Simulation summary

* elementary step MoO$_2$F$_2$* → MoO$_2$F* + F* on Al-covered Mo(110) with 14.3 preadsorbed Al atoms per nm², supercell area of 1.12 nm²: rev-vdW-DF2 (remark: this method missed its lab check on clean surfaces' barriers) saddle-point energy with respect to the gaseous reactant -3.24 eV, ΔE$_{TS}$ relative to the clean surface (gas-phase reference for both) 0.36 eV
* the reaction Ru(tmm)(CO)3* → Ru(CO)3* + tmm* on Ru(10-15) precovered with 8.9 CO per nm², 1.69 nm² cell, tmm: trimethylenemethane: optB88-vdW//rev-vdW-DF2 (remark: the same calculation in rev-vdW-DF2 missed its lab check on clean surfaces' barriers; the saddle has no imaginary mode on a rigid slab) saddle-point energy with respect to the gaseous reactant -1.83 eV